Computed values

tetragonal Ba₂Fe₂OSe₂F₂ (space group I4/mmm, tetragonal); r²SCAN; calculated density: 5.78 g/cm3; energy relative to competing phases: 31 meV per atom; E_coh: 4.88 eV/atom
tetragonal Ru₂In₃ (space group I4/mmm, tetragonal); r2SCAN+rVV10; calculated density: 10.42 g/cm3; energy relative to competing phases: 178 meV per atom; E_coh: 4.27 eV/atom; total DOS at the Fermi energy: 0.34 per eV per atom
Sc3ZrN3 (space group I-43m); r²SCAN; calculated density: 4.77 g/cm3; energy relative to competing phases: 50 meV per atom; E_coh: 6.41 eV/atom; total DOS at the Fermi energy: 0.35 per eV per atom
monoclinic Lu₁₄Si₁₄O₄₇ (space group Cm, monoclinic); r²SCAN; calculated density: 6.19 g/cm3; energy relative to competing phases: 39 meV per atom; E_coh: 6.83 eV/atom
LaPt4In (space group F-43m); r²SCAN; calculated density: 15.06 g/cm3; energy relative to competing phases: -6 meV per atom; E_coh: 5.74 eV/atom; total DOS at the Fermi energy: 0.47 per eV per atom
hexagonal Zr₅Al₄ (space group P6₃/mcm, hexagonal); GGA-PBEsol; calculated density: 5.38 g/cm3; energy relative to competing phases: 52 meV per atom; total DOS at the Fermi energy: 0.73 per eV per atom
orthorhombic Sc₃SiB₆ (space group Pmma, orthorhombic); r²SCAN; calculated density: 3.47 g/cm3; E_coh: 6.14 eV/atom; total DOS at the Fermi energy: 0.281 per eV per atom
CaZnWO5 (space group C2/c); r²SCAN; calculated density: 4.84 g/cm3; E_coh: 5.63 eV/atom
orthorhombic Mg₂Co₂NiSi (space group Cmcm, orthorhombic); GGA-PBEsol; calculated density: 5.52 g/cm3; energy relative to competing phases: 22 meV per atom; total DOS at the Fermi energy: 0.64 per eV per atom
chalcopyrite MgSiAs₂; r2SCAN+rVV10; calculated density: 3.62 g/cm3; energy relative to competing phases: -21 meV per atom; E_coh: 3.60 eV/atom
Rb4Zr5O12 (space group R-3); r2SCAN+rVV10; calculated density: 4.81 g/cm3; E_coh: 6.37 eV/atom
RbSc21Se30 (space group C2/m); r²SCAN; calculated density: 4.17 g/cm3; energy relative to competing phases: 25 meV per atom; E_coh: 5.04 eV/atom; total DOS at the Fermi energy: 0.16 per eV per atom
trigonal Ag₂TiS₃ (space group P3, trigonal); r2SCAN+rVV10; calculated density: 5.09 g/cm3; energy relative to competing phases: 39 meV per atom; E_coh: 4.19 eV/atom
monoclinic Ta₄Ni₃Os₃Rh₂ (space group Pm, monoclinic); r²SCAN; calculated density: 16.32 g/cm3; E_coh: 7.14 eV/atom; total DOS at the Fermi energy: 0.501 per eV per atom
Cd2SeS (space group I41/amd); r²SCAN; calculated density: 6.45 g/cm3; energy relative to competing phases: 100 meV per atom; E_coh: 2.59 eV/atom
cubic Sc₆Nb₂C₇ (space group Fm3̄m, cubic); r²SCAN; calculated density: 4.63 g/cm3; energy relative to competing phases: 34 meV per atom; E_coh: 6.69 eV/atom; total DOS at the Fermi energy: 0.26 per eV per atom